We ran OFR2 on W incorporated on the Zr sublattice (WZr) in ZrSc2Mg (P4/mmm) (1 in 8) and found that its density of states within about 0.4 eV of the Fermi level is 1.058 states/eV per atom.
When a neutral Pd-on-Ag antisite in Pd6AuAg (P4/mmm) (32-atom cell) is calculated with DFT-HSE06, the density of states within about 0.4 eV of the Fermi level is 0.892 states/eV per atom.
We ran DFT-r2SCAN on Ta2VRh3Ni6 (C2/m) and found that its density of states within about 0.4 eV of the Fermi level is 0.535 states/eV per atom, its spin polarisation near the Fermi level is 36.66 %, its shear modulus (Hill average) is 121.2 GPa, its Young's modulus (Hill average) is 312.8 GPa, its largest spin moment on one atom is 0.739 μB and its energy of mixing from VRhNi2 and TaRhNi2 in the P4/mmm structure is 4.555 meV/atom.
When Ca4Co4BC3 (I4mm) is calculated with DFT-r2SCAN, the density of states within about 0.4 eV of the Fermi level is 0.468 states/eV per atom and the energy of mixing from CaCoC and CaCoB in the P4/nmm structure is 6.710 meV/atom.
When Au8Ga2Sb (C2/m) is calculated with WC (remark: doubtful: the k-mesh, or the interpolation on it, may be too coarse), the density of states within about 0.4 eV of the Fermi level is 0.312 states/eV per atom.
We ran r²SCAN+rVV10 on a neutral Mo vacancy (VMo) (site 3 of 3) in CoMo5Ta6 (Immm) (24-atom cell) and found that its density of states within about 0.4 eV of the Fermi level is 0.655 states/eV per atom.
When Ge substituting for Si in Ti4Si2CN (P-3m1) (1 in 8) is calculated with r²SCAN+D3(BJ), the density of states within about 0.4 eV of the Fermi level is 0.390 states/eV per atom.
When neutral H in an interstitial position (H_{i}) in In2Zr9Mg (P4/mmm) (24-atom cell) is calculated with DFT-HSE06, the density of states within about 0.4 eV of the Fermi level is 0.690 states/eV per atom.
We ran DFT-HSE06 on Ti incorporated on the vanadium sublattice (Ti_{V}) in A15 SnV3 (1 in 24) and found that its density of states within about 0.4 eV of the Fermi level is 0.879 states/eV per atom.
We ran DFT-PBEsol on Mo incorporated on the Sc sublattice (MoSc) (site 3 of 3) in Sc5O2 (P-1) (1 in 20) and found that its density of states within about 0.4 eV of the Fermi level is 0.955 states/eV per atom.
When a neutral Pd vacancy (VPd) (next to 1 Au, 8 Pd and 3 Sn) in Sn2AuPd8 (Immm) (33-atom cell) is calculated with DFT-PBEsol, the density of states within about 0.4 eV of the Fermi level is 0.466 states/eV per atom.
We ran DFT-HSE06 on Al3AuSc2 (R-3m) and found that its density of states within about 0.4 eV of the Fermi level is 0.546 states/eV per atom.
When Hf substituting for Sc in ScCuGa2 (P4/mmm) (1 in 8) is calculated with r²SCAN+SOC, the density of states within about 0.4 eV of the Fermi level is 0.439 states/eV per atom.
We ran optB88-vdW on ordered Sn0.5Si0.3Ge0.2 (Cm) and found that its density of states within about 0.4 eV of the Fermi level is 0.098 states/eV per atom.
We ran DFT-HSE06 on B incorporated on the N sublattice (BN) in ZnLa3N (R-3c) (1 in 6) and found that its density of states within about 0.4 eV of the Fermi level is 0.522 states/eV per atom.
We ran DFT-r2SCAN on Br incorporated on the Te sublattice (BrTe) in HgAg2GeS2Te2 (Fmm2) (1 in 8) and found that its density of states within about 0.4 eV of the Fermi level is 0.160 states/eV per atom.
We ran DFT-PBEsol on ordered Cd3SnS2Te1.5Se0.5 (Fmm2) and found that its density of states within about 0.4 eV of the Fermi level is 0.164 states/eV per atom.
We ran HISS on a neutral Fe-on-Nb antisite defect (FeNb) in FeNb2 (I4/mmm) (27-atom cell) and found that its density of states within about 0.4 eV of the Fermi level is 0.441 states/eV per atom, its spin polarisation near the Fermi level is 9.65 %, its net spin moment of the cell is 11.27 μB and its largest spin moment on one atom is 3.188 μB.
We ran DFT-r2SCAN on a neutral Hf interstitial in TiHf2NbO8 (P1) (36-atom cell) and found that its density of states within about 0.4 eV of the Fermi level is 0.199 states/eV per atom, its spin polarisation near the Fermi level is 46.54 %, its net spin moment of the cell is 2.723 μB and its largest spin moment on one atom is 0.659 μB.
We ran MN15-L on β′-Mg9Si5 (remark: doubtful: the average over energy may be far from the value at the Fermi level itself, and can even change the other way) and found that its density of states within about 0.4 eV of the Fermi level is 0.037 states/eV per atom.
When Zn2Pd2La (Fmmm) is calculated with DFT-r2SCAN, the density of states within about 0.4 eV of the Fermi level is 0.467 states/eV per atom.
When Ti incorporated on the Al sublattice (TiAl) (site 1 of 2) in D022 Al3Ta (I4/mmm) (3.7% Ti) is calculated with optPBE-vdW, the density of states within about 0.4 eV of the Fermi level is 0.261 states/eV per atom.
When Sc2Mn3Zn2Cd2 (Fmm2) is calculated with AM05, the density of states within about 0.4 eV of the Fermi level is 0.837 states/eV per atom.
We ran SOGGA11 on Si incorporated on the Ga sublattice (SiGa) in ordered In0.5Ga0.5S (I4/mcm) (1 in 8) and found that its density of states within about 0.4 eV of the Fermi level is 0.056 states/eV per atom.